Calculated properties

[Quantum ESPRESSO (PBE, equivalent core)] surface of NC–Si–NH–Si(O)–Cl dimers strained by −1%: N 1s CLS = -1.22 eV, ΔBE(Si 2p, left atom) = 1.36 eV
[Quantum ESPRESSO (PBE, equivalent core)] H₂N–Si–Si–Br dimer under +1.5% strain: N 1s CLS = -0.26 eV
[VASP (PBE, half hole)] HO–Si(μ-NH)Si–CN dimer structure strained by −1%: N 1s CLS = -0.57 eV, ΔBE(Si 2p, left atom) = 1.16 eV
[VASP (PBE, half hole)] NC–Si–NH–Si–F dimers at +1.5% strain: N 1s CLS = -0.88 eV, shift in 2p binding energy of the Si atom on the right = 1.52 eV
[VASP (PBE, half hole)] H–Si–O–Si(NH)–OCH₃ dimer under −1% strain: N 1s CLS = -1.22 eV, shift in 2p binding energy of the Si atom on the right = 1.81 eV
[VASP (PBE, initial state)] H₃C–Si–O–Si(NH)–SH surface dimer under +1% strain: N 1s CLS = -0.25 eV, shift in 2p binding energy of the Si atom on the right = 0.76 eV
[VASP (PBE, half hole)] HO–Si(O)–CH2–Si–CN dimers at +1% strain: N 1s CLS = -0.86 eV, shift in 2p binding energy of the Si atom on the right = 0.92 eV
[VASP (PBE, half hole)] F–Si–O–Si(NH)(O)–NH2 dimers at −1% strain: N 1s CLS = 1.08 eV, ΔBE(Si 2p, left atom) = 2.20 eV
[VASP (PBE, half hole)] H₃C–Si(CH₂)–NH–Si–H dimer on a surface strained by +1.5%: N 1s CLS = -0.70 eV, shift in 2p binding energy of the Si atom on the right = 0.93 eV
[Quantum ESPRESSO (PBE, equivalent core)] H₂N–Si–NH–Si–Cl surface dimer: N 1s CLS = -0.13 eV, ΔBE(Si 2p, left atom) = 1.06 eV, shift in 2p binding energy of the Si atom on the right = 1.28 eV
[VASP (PBE, half hole)] H₃C–Si(μ-NH)Si–OCH₃ dimer structure strained by +1.5%: N 1s CLS = -1.00 eV, shift in 2p binding energy of the Si atom on the right = 1.38 eV